- a-GaZnO (Ga:Zn = 2:1), Ga atom (bonded to 4 O; 3.84 Å from the defect) at interstitial H (charge -1; as H on metal; nearest metals Zn at 1.6 Å, Zn at 1.7 Å, Zn at 2.8 Å, Ga at 3.0 Å and Zn at 3.1 Å): r2SCAN meta-GGA (remark: such values missed their lab check; a learned potential made the glass; usually not the lowest form at this charge) ⁷¹Ga quadrupole coupling constant (C_Q) 12.9 MHz, EFG asymmetry parameter η 0.40
- a-GaZnO (Ga:Zn = 5:1), Ga atom (bonded to 4 O; to 5 O without the defect; 3.37 Å from the defect) at an O vacancy with one H 2.9 Å away (charge -1; as H on metal; the missing O was bonded to 3 Ga; the metals nearest to the vacant site are Ga at 1.6 Å, Ga at 1.6 Å, Ga at 2.1 Å, Ga at 3.4 Å and Ga at 3.4 Å): r2SCAN meta-GGA (remark: such values missed their lab check; a learned potential made the glass; metals trap two of the electrons) ⁷¹Ga quadrupole coupling constant (C_Q) 16.5 MHz, EFG asymmetry parameter η 0.49
- amorphous In-Ga-Zn-O (In:Ga:Zn = 1:4:1), Ga atom (bonded to 4 O; 3.16 Å from the defect) at an O vacancy (charge +2; the missing O was bonded to 1 In, 1 Ga and 1 Zn; nearest metals Zn at 2.2 Å, In at 2.4 Å, Ga at 2.7 Å, Ga at 3.2 Å and Ga at 3.8 Å): r2SCAN meta-GGA (remark: such values missed their lab check; a learned potential made the glass) ⁷¹Ga quadrupole coupling constant (C_Q) 16.0 MHz, EFG asymmetry parameter η 0.15
- amorphous In-Ga-Zn-O (In:Ga:Zn = 2:3:1), Ga atom (bonded to 4 O; 2.83 Å from the defect) at an O vacancy (charge +2; the missing O was bonded to 2 In and 1 Ga; nearest metals In at 1.7 Å, Ga at 2.1 Å, In at 2.5 Å, Ga at 2.8 Å and Zn at 3.0 Å): LAK on r2SCAN geometries (remark: such values missed their lab check; a learned potential made the glass; includes a lasting rearrangement of the glass) ⁷¹Ga quadrupole coupling constant (C_Q) 5.9 MHz
- amorphous In-Ga oxide (In:Ga = 1:5), Ga atom (with a share of the trapped electrons; neighbours O at 1.86, 1.88 and 1.91 Å; nearest metal Ga at 2.38 Å; 1.92 Å from the defect) at an O vacancy holding one H (charge -1; as H on metal; the missing O was bonded to 3 Ga; nearest metals Ga at 1.4 Å, Ga at 1.9 Å, Ga at 2.0 Å, Ga at 3.2 Å and Ga at 3.5 Å): HSE06 on r2SCAN geometries (remark: such values missed their lab check; a learned potential made the glass; metals trap two of the electrons, and in HSE06 such forms are almost never as stable as charge +1) ⁷¹Ga quadrupole coupling constant (C_Q) -30.6 MHz, EFG asymmetry parameter η 0.50
- a-InGaO (In:Ga = 1:1), Ga atom (bonded to 4 O; to 5 O without the defect; 2.40 Å from the defect) at an O vacancy (charge 0; the missing O was bonded to 3 In and 1 Ga; nearest metals In at 1.7 Å, In at 2.0 Å, In at 2.4 Å, Ga at 2.4 Å and Ga at 3.4 Å): HSE06 on r2SCAN geometries (remark: such values missed their lab check; a learned potential made the glass) ⁷¹Ga quadrupole coupling constant (C_Q) 12.2 MHz
- amorphous In-Ga oxide (In:Ga = 2:1), Ga atom (bonded to 5 O at 1.91 to 2.01 Å), defect-free, quenched sample 7: HSE06 on r2SCAN geometries (remark: such values missed their lab check; a learned potential made the glass) ⁷¹Ga quadrupole coupling constant (C_Q) 24.8 MHz
- amorphous In-Ga-Zn-O (In:Ga:Zn = 3:2:1), Ga atom (bonded to 4 O; to 5 O without the defect; 2.07 Å from the defect) at an O vacancy (charge +2; the missing O was bonded to 1 In and 2 Ga; nearest metals Ga at 1.9 Å, Ga at 2.1 Å, In at 2.1 Å, In at 3.3 Å and Ga at 3.5 Å): LAK on r2SCAN geometries (remark: such values missed their lab check; a learned potential made the glass; includes a lasting rearrangement of the glass) ⁷¹Ga quadrupole coupling constant (C_Q) -17.5 MHz
- Ga2O3 with an amorphous structure, Ga atom (bonded to 5 O; 3.84 Å from the defect) at interstitial H (charge -1; as H on metal; nearest metals Ga at 1.6 Å, Ga at 2.5 Å, Ga at 3.0 Å, Ga at 3.2 Å and Ga at 3.3 Å): HSE06 on r2SCAN geometries (remark: such values missed their lab check; a learned potential made the glass; usually not the lowest form at this charge; includes a lasting rearrangement of the glass) ⁷¹Ga quadrupole coupling constant (C_Q) -9.7 MHz
- a-GaZnO (Ga:Zn = 1:5), Ga atom (bonded to 4 O at 1.83 to 1.89 Å), pristine, quenched model 4: r2SCAN meta-GGA (remark: such values missed their lab check; a learned potential made the glass) ⁷¹Ga quadrupole coupling constant (C_Q) 15.1 MHz, EFG asymmetry parameter η 0.74
- amorphous In-Ga-Zn-O (In:Ga:Zn = 3:1:2), Ga atom (bonded to 4 O; 3.66 Å from the defect) at an O vacancy holding one H (charge +1; as H on metal; the missing O was bonded to 1 In and 2 Zn; nearest metals Zn at 1.9 Å, Zn at 2.0 Å, In at 2.1 Å, In at 3.3 Å and Ga at 3.4 Å): r2SCAN meta-GGA (remark: such values missed their lab check; a learned potential made the glass) ⁷¹Ga quadrupole coupling constant (C_Q) -10.2 MHz, EFG asymmetry parameter η 0.86
- amorphous In-Ga oxide (In:Ga = 1:2), Ga atom (neighbours O at 1.84, 1.86 and 1.88 Å; H at 1.59 Å; nearest metal Ga at 2.97 Å; 1.59 Å from the defect) at an O vacancy holding one H (charge +1; as H on metal; the missing O was bonded to 3 Ga; nearest metals Ga at 1.9 Å, Ga at 1.9 Å, Ga at 2.6 Å, In at 3.2 Å and Ga at 3.3 Å): r2SCAN meta-GGA (remark: such values missed their lab check; a learned potential made the glass) ⁷¹Ga quadrupole coupling constant (C_Q) -17.7 MHz, EFG asymmetry parameter η 0.77
- a-GaZnO (Ga:Zn = 1:1), Ga atom (with a share of the trapped electrons; neighbours O at 1.88 and 1.92 Å; H at 1.65 Å; nearest metal Ga at 2.52 Å; 1.15 Å from the defect) at an O vacancy holding one H (charge -1; as H on metal; the missing O was bonded to 2 Ga and 1 Zn; nearest metals Ga at 1.2 Å, Ga at 1.7 Å, Zn at 2.7 Å, Ga at 3.5 Å and Zn at 3.6 Å): r2SCAN meta-GGA (remark: such values missed their lab check; a learned potential made the glass; metals trap two of the electrons) ⁷¹Ga quadrupole coupling constant (C_Q) -21.0 MHz, EFG asymmetry parameter η 0.56
- amorphous Ga-Zn oxide (Ga:Zn = 1:2), Ga atom (bonded to 4 O; 3.41 Å from the defect) at an O vacancy holding one H (charge +1; as H on metal; the missing O was bonded to 1 Ga and 2 Zn; nearest metals Ga at 1.8 Å, Zn at 1.9 Å, Zn at 2.6 Å, Zn at 3.4 Å and Ga at 3.4 Å): r2SCAN meta-GGA (remark: such values missed their lab check; a learned potential made the glass) ⁷¹Ga quadrupole coupling constant (C_Q) -18.5 MHz, EFG asymmetry parameter η 0.86
- amorphous In-Ga-Zn-O (In:Ga:Zn = 1:2:1), Ga atom (bonded to 4 O; 3.04 Å from the defect) at an O vacancy holding one H (charge +1; as H on metal; the missing O was bonded to 1 In and 2 Ga; nearest metals Ga at 1.7 Å, In at 2.7 Å, Ga at 2.9 Å, Ga at 3.0 Å and Zn at 3.1 Å): r2SCAN meta-GGA (remark: such values missed their lab check; a learned potential made the glass) ⁷¹Ga quadrupole coupling constant (C_Q) 18.8 MHz, EFG asymmetry parameter η 0.77
- amorphous In-Ga-Zn-O (In:Ga:Zn = 1:3:6), Ga atom (bonded to 4 O; 3.85 Å from the defect) at an O vacancy (charge +2; the missing O was bonded to 4 Zn; nearest metals Zn at 2.4 Å, Zn at 2.8 Å, Zn at 3.0 Å, Zn at 3.1 Å and Ga at 3.6 Å): HSE06 on r2SCAN geometries (remark: such values missed their lab check; a learned potential made the glass; includes a lasting rearrangement of the glass) ⁷¹Ga quadrupole coupling constant (C_Q) 26.8 MHz